Simulation summary

Calculations on a surface Ti atom (bonded to 7 Si, and to O of the adsorbate; 0.1 Å below the adsorbate-free surface's top heavy atom) beside reacted O3 (split into 3 × O (on Si and Ti)) on clean (001)-oriented C54 TiSi$_{2}$ surface (surface coverage 0.64 nm⁻²) with RPBE ΔSCF on r²SCAN+rVV10 geometries (remark: its lab check passed, but had no case like this; the thin slab distorts; the surface is metastable, as it has a lower form; other products may be lower) yield a Ti 2p3/2 core-level shift with respect to the substrate line of 0.36 eV.

Calculations on a surface Ti atom (bonded to 5 N, and to Cl of the adsorbate; 0.1 Å above the adsorbate-free surface's top heavy atom) beside reacted ClF3 (split into Cl (on Ti) and 3 × F (on Ti)) on bare TiN(100) (coverage 0.86 per nm²) with r²SCAN ΔSCF on r²SCAN+rVV10 geometries (remark: its lab check passed, but had no case like this; other products may be lower) yield a Ti 2p3/2 core-level shift with respect to the substrate line of 0.68 eV, an initial-state contribution to the Ti 2p3/2 core-level shift relative to the substrate peak of 0.73 eV and a final-state term of ΔE$_{B}$(Ti 2p3/2) relative to the substrate peak of -0.05 eV.